Simulation summary

ScAlNAs in R3m, no. 160
functional: PET-OMat-S (machine-learned potential)
atomic volume: 18 Å3/atom

Co2TiSi2 in I4/mmm
functional: PET-OMat-S (machine-learned potential)
atomic volume: 13 Å3/atom

Rh₃Sn in I4/mmm, no. 139
functional: GGA-PBEsol
atomic volume: 15 Å3/atom

CdAlSbSe in R3m, no. 160, (0001)-plane biaxial strain: -1%
functional: optB88-vdW
atomic volume: 30 Å3/atom